{"compound": "wurtzite GaN", "space_group": "P63mc", "system": "Ca on Ga's site next to Sn on Ga's site, charge +1, spin 1/2, about C1 symmetry, nucleus: Ga with 4 N at 1.92 to 1.95 Å, 1.95 Å from the atom with the most spin", "method": "DD-PBE0 on HSE06 geometries", "CQ(⁶⁹Ga) [MHz]": 19.2, "Voronoi spin population of the atom [electrons]": -0.007}
{"compound": "post-reaction complex of the abstraction WBr5 + SiCl3 → WBr4 + SiBrCl3 in the gas phase", "system": "triplet electronic state", "method": "PW6B95-D3(BJ)//ωB97X-D3(BJ)", "remark": "not checked against measurements; strong spin-orbit coupling is left out", "enthalpy at 298 K with respect to the infinitely separated reactants [kJ mol⁻¹]": -202.9}
{"compound": "amorphous SiOₓ with x = 1.75 (modelled as Si40O70)", "system": "reaction Si-O + HCl → Si-Cl + H-O of one molecule with one Si-O bond, at one 1.62 Å bond picked as typical, with the attacked Si bonded to 4 O, and the leaving O to 2 Si at an angle of 127° to the bond, with the molecule beside it, before it reacts", "method": "r2SCAN+rVV10", "remark": "the glass is a bond-switching model", "net Bader charge of the silicon atom under attack [e]": 3.26, "Bader charge on the leaving O atom [e]": -1.63, "partial charge (Bader) on the molecule's Cl [e]": -0.34, "Bader effective charge of the H atom that undergoes transfer [e]": 0.34}
{"compound": "reaction ScCp2Cl* → Sc(cyclo[CCHCHCHCH])CpCl* + H* on Al/Sc-terminated Al3Sc(111) precovered with 15.3 Al per nm²", "system": "slab area 2.03 × 10⁻¹⁴ cm² per cell", "method": "optB88-vdW//rev-vdW-DF2", "remark": "the same calculation in rev-vdW-DF2 missed its lab check on clean surfaces' barriers; the surface itself rearranges", "ETS − E(gas-phase reactant) [eV]": -0.37}
{"compound": "4H-SiC", "system": "pair made of interstitial C and vanadium at the Si position, 4H polytype, charge +2, Cs symmetry, local vibrational mode: the highest of 3 found about its light atoms", "method": "r²SCAN", "remark": "further local modes may be missing", "fraction of the mode's kinetic energy localized on the defect's C atom": 0.70, "fraction of the mode's kinetic energy on one C atom 1.44 Å from the defect C atom": 0.22, "fraction of the mode's kinetic energy on one C atom 1.47 Å from the defect C atom": 0.06, "polar angle θ of the displacement relative to c (defect C) [degrees]": 12}
{"compound": "pristine (-111) facet of m-HfO2", "system": "one impact of a neutral 25 eV Br atom, normal incidence, aimed 0.1 Å from the highest Hf atom, on a line passing 1.69 Å from O at the top and 0.10 Å from Hf 0.9 Å below the top, slab at 0 K, at the moment of greatest force on the projectile", "method": "r2SCAN molecular dynamics", "remark": "the total energy wasn't well conserved; one trajectory, not a mean", "projectile KE [eV]": 1.70}
{"compound": "a-Ta3N5", "system": "one He atom, guest in the most stable position of one cell, its centre 2.39 Å from the nearest atom of the empty glass, nearest guest–host pair He–N at 2.46 Å", "method": "PBE0-D3(BJ) on r2SCAN+rVV10 geometries", "remark": "not checked against measurements; a learned potential made the glass; bonds of the glass change; counted from a lower form of the glass", "binding energy of the dissolved species in the host (free gas as zero, negative if bound) [eV]": 0.28}
{"compound": "Bi_Ti substitutional defect in amorphous Ti47N33O20", "system": "averaged over sites", "method": "RPBE on r2SCAN geometries", "remark": "not checked against measurements; a learned potential made the glass", "formation energy of the substitutional atom, bulk Bi and Ti references [eV]": 6.18}
{"compound": "C adatom on Al(110)", "method": "transition-state theory on RPBE", "remark": "the same calculation in r2SCAN+rVV10 missed its lab check on barriers; the prefactor is assumed, and may be tenfold off", "per-path rate constant for hopping in the lowest-barrier direction at 25 °C [s⁻¹]": 7100, "per-path rate constant for hopping in the lowest-barrier direction at 100 °C [s⁻¹]": 560000, "per-path rate constant for hopping in the lowest-barrier direction at 250 °C [s⁻¹]": 8.7e+07, "per-path rate constant for hopping in the lowest-barrier direction at 400 °C [s⁻¹]": 1.5e+09}
{"compound": "RhH(PF3)4 on NH-precovered Rh(111) (5.7 NH/nm²)", "system": "slab area 1.57 × 10⁻¹⁴ cm² per cell", "method": "r2SCAN+rVV10//rev-vdW-DF2", "remark": "the same calculation in rev-vdW-DF2 missed its lab check on clean surfaces; an adsorbed state may be short-lived; the slab's lower magnetic state isn't used", "binding energy to the surface (negative if bound) [eV]": -2.04}
{"compound": "x = 1.5 composition of a-SiOₓ modeled by Si44O66", "system": "one HF molecule, at one cell's bottleneck, in a ring of 7 Si and 7 O atoms, centred 2.33 Å from the nearest atom of the undisturbed glass, closest contact H to O 1.53 Å", "method": "transition-state theory on r2SCAN+rVV10", "remark": "not checked against measurements; the glass is a bond-switching model; uncertain by an order of magnitude or more; a real film may be far more permeable", "log_10 of the 200 °C dilute-gas permeability through that cell, expressed in mol s⁻¹ m⁻¹ Pa⁻¹": -16.4, "log_10 of the 400 °C dilute-gas permeability through that cell, expressed in mol s⁻¹ m⁻¹ Pa⁻¹": -16.0, "log_10 of the 900 °C dilute-gas permeability through that cell, expressed in mol s⁻¹ m⁻¹ Pa⁻¹": -15.5}
{"compound": "amorphous Si2N2O with 1.7 NH2, 3.4 OH and 3.4 NH per nm²", "system": "etch step (*NH)2(*O)SiF + HF(g) → (*NH)(*O)SiF2 + *NH2 (HF breaking the Si-N back bond, with a neighbouring group of the surface as the proton's relay), at a site where one Si atom starts bonded to F at 1.59, O at 1.64, N at 1.69, N at 1.71 Å, 1.18 nm² cell", "method": "HSE06-D3(BJ)//r2SCAN+rVV10", "remark": "r2SCAN+rVV10 missed its lab check on barriers; its edge-sharing tetrahedra may be unusually reactive; one patch of a glass that a learned potential made; one site of one small amorphous model; the surface is metastable, as it has a lower form", "barrier height measured from the adsorbed state [eV]": 1.36, "transition-state energy relative to the separated reactants [eV]": 0.47, "reverse reaction barrier [eV]": 1.61, "max_(i<j) (Ej − Ei) along the reaction path [eV]": 1.36}